First-principles data

At the r²SCAN level, the S-doped Ir Σ13(320) boundary (dopant on the loose substitutional site) shows a segregation energy normalized by the number of defects of -2.56 eV and an excess volume V_ex of 1.10 Å.

At the PET-MAD (a learned potential) level, the C-decorated Mo Σ5(310) grain boundary (2-fold cell, one C atom in interstitial void 1 and one in void 2) shows a segregation energy normalized by the number of defects of -1.77 eV, a boundary energy γ of -0.16 J/m2 and an excess volume V_ex of 0.564 Å.